compound	case	theory	remark	cumulative average reaction energy up to this coverage, starting from zero [eV]	ΔE_r averaged over the coverage interval starting at 0.9 nm⁻² and ending at this coverage [eV]
HF-adsorbed rutile TiO2(110) (surface density 1.7 HF nm⁻², no preadsorbed species)	reaction HF(g) → HF(surface, split or whole), lateral cell area of 1.15 nm²	r2SCAN+rVV10	not checked against measurements; a rebuilt layer, which a real surface needn't reach; sensitive to the slab's thickness	-1.69	-1.67